Calculated properties

formula, space group, system, functional, remark, substitution energy [eV]
WMoSe2S2, P3m1, "As substituting for Se (next to 3 W), 1 in 8", PBE+D3(BJ), -, 1.46
In2GaAl3N6, "P3m1, no. 156", "phosphorus-on-nitrogen substitution (site 4 of 6), 1 in 18", DFT-PBE, -, 2.24
Rb3Cr2Cl9, "P6_3/mmc, no. 194", "rhenium-on-chromium substitution, 1 in 4", DFT-PBEsol, -, 3.01
TaMoSe4, "P-6m2, no. 187", "iron-on-tantalum substitution, 1 in 4", LAK, doubtful: it includes the strain energy of another functional's geometry, 2.49
WO3, P4/nmm, "Ta substituting for W, under -1% of biaxial strain in the (001) plane, 1 in 8", DFT-PBE, doubtful: it includes the strain energy of another functional's geometry, -0.39
CdHgS2, "R3m, no. 160", "arsenic-on-sulfur substitution (next to 1 Cd and 3 Hg), 1 in 14", PBE+D3(BJ), doubtful: it includes the strain energy of another functional's geometry, 1.78
wurtzite GaP, -, "mercury-on-gallium substitution, 1 in 18", DFT-PBEsol, -, 1.85
CoAg2Al3, "P3m1, no. 156", "boron-on-aluminum substitution (site 3 of 3), 1 in 12", SCAN, doubtful: it includes the strain energy of another functional's geometry, 1.88
NaLiNb2O6, "R3, no. 146", "tungsten-on-niobium substitution (site 1 of 2), 1 in 8", r2SCAN+rVV10, doubtful: it includes the strain energy of another functional's geometry, 2.45
HfTaMoSi6, "P2, no. 3", "tungsten-on-tantalum substitution, 1 in 4", SevenNet-0 (machine-learned potential), -, 0.07
Ge3Si5, "P3m1, no. 156", "gallium-on-silicon substitution (site 3 of 5), 1 in 20", DFT (LDA), -, 0.25
W2AlGaB2, C2, "Pb substituting for Al, 1 in 5", r2SCAN+SOC, doubtful: it includes the strain energy of another functional's geometry, 4.06